Computed values

r²SCAN predicts that a neutral Al vacancy (site 1 of 3) in Al5B2P7 in Cm (28-atom cell, from the pure elements) has a defect formation enthalpy ΔH<sub>f</sub> of 3.8 eV. WC predicts that the neutral In vacancy (site 1 of 5) in In<sub>5</sub>GaAs<sub>5</sub>Sb in P3m1 (48-atom simulation cell, with respect to the elemental phases) (remark: doubtful: it includes the strain energy of another functional's geometry) has a defect formation enthalpy ΔH<sub>f</sub> of 2.2 eV. r²SCAN predicts that a neutral Bi vacancy in KBi2 in Fd-3m (24-atom cell, Bi-rich) (remark: doubtful: the k-mesh, or the interpolation on it, may be too coarse) has a defect formation enthalpy ΔH<sub>f</sub> of 0.8 eV. GGA-PBE gives the neutral Si vacancy (next to 4 Ni) in CoNi<sub>2</sub>Si<sub>6</sub> in P-3m1 (36-atom simulation cell, with respect to the elemental phases) (remark: doubtful) a defect formation enthalpy ΔH<sub>f</sub> of 1.1 eV. GGA-PBEsol predicts that the neutral Si vacancy (site 2 of 3) in Zn<sub>4</sub>Si<sub>3</sub>GeN<sub>8</sub> in P1 (32-atom simulation cell, with respect to the elemental phases) (remark: doubtful) has a defect formation enthalpy ΔH<sub>f</sub> of 11.5 eV. GGA-PBEsol gives the neutral N vacancy in HfMoN<sub>2</sub> in P-6m2 (36-atom simulation cell, with respect to the elemental phases) (remark: doubtful: it includes the strain energy of another functional's geometry) a defect formation enthalpy ΔH<sub>f</sub> of 1.3 eV. MACE-MPA-0 (machine-learned potential) predicts that a neutral Nb vacancy in TaNbS2Te2 in P-6m2 (24-atom cell, from the pure elements) (remark: doubtful: it includes the strain energy of another functional's geometry) has a defect formation enthalpy ΔH<sub>f</sub> of 2.1 eV. PET-OMat-S (machine-learned potential) gives the neutral Li interstitial in ordered Si<sub>0.5</sub>Ge<sub>0.5</sub> in Cmc2<sub>1</sub> (in-plane strain: +2.4% biaxial, plane: (10-10), cell size: 32 atoms, μ_Ge at the Ge-rich limit) a defect formation enthalpy ΔH<sub>f</sub> of -0.1 eV.